{"compound": "ZnHgMg2Te4", "space_group": "No. 160", "method": "DFT-PBEsol", "computed minimum direct energy gap [eV]": 0.631}
{"compound": "SiAsH6F", "space_group": "R3m", "method": "r2SCAN+D3(BJ)", "computed minimum direct energy gap [eV]": 5.222}
{"compound": "Cd2AgCu3Si2S4Te4", "space_group": "No. 5", "method": "DFT-HSE06", "computed minimum direct energy gap [eV]": 1.113}
{"compound": "CaCdNb4O12", "space_group": "C2/m", "method": "MS-B86bl", "computed minimum direct energy gap [eV]": 3.654}
{"compound": "PdSBr", "space_group": "No. 12", "method": "evGW0@r2SCAN", "computed minimum direct energy gap [eV]": 2.168}
{"compound": "Cu4Sb4Se3STe4", "space_group": "No. 6", "system": "biaxially strained by -3% in the (001) plane", "method": "optB88-vdW", "computed minimum direct energy gap [eV]": 0.517}
{"compound": "AlB2N3", "space_group": "No. 12", "system": "under an applied pressure of 1 GPa", "method": "HSE06@PBE", "computed minimum direct energy gap [eV]": 4.522}
{"compound": "ScTeCl", "system": "two-dimensional crystal", "method": "DFT (LDA)", "computed minimum direct energy gap [eV]": 1.295}
{"compound": "hexagonal diamond Si", "space_group": "No. 194", "method": "DFT-r2SCAN", "computed minimum direct energy gap [eV]": 1.362, "experiment": "Si (Fd-3m): smallest direct gap 3.4 eV (300 K)"}
{"compound": "C4H5N3O5", "space_group": "No. 2", "system": "under an applied pressure of 1 GPa", "method": "HISS", "computed minimum direct energy gap [eV]": 4.023}
{"compound": "HfKCs2OF5", "space_group": "No. 107", "method": "DD-r2SCANH", "computed minimum direct energy gap [eV]": 8.772}
{"compound": "LaGaN2", "space_group": "P3121", "system": "-3.6% uniaxial strain along [0001]", "method": "DD-r2SCANH", "computed minimum direct energy gap [eV]": 4.226}
{"compound": "ZrGeSi4N8", "space_group": "No. 82", "method": "BEEF-vdW", "computed minimum direct energy gap [eV]": 2.389}
{"compound": "HfGeO4", "space_group": "I41/a", "system": "+2.4% biaxial strain in the (110) plane", "method": "DFT-HSE06", "computed minimum direct energy gap [eV]": 5.996, "median optical excitation energy [eV]": 11.23}
{"compound": "K2NiF4-type Ca2GeO4", "space_group": "No. 139", "method": "DFT-r2SCAN", "computed minimum direct energy gap [eV]": 4.439}
{"compound": "SnAg2S2Te", "space_group": "No. 36", "method": "SCAN0", "computed minimum direct energy gap [eV]": 1.998}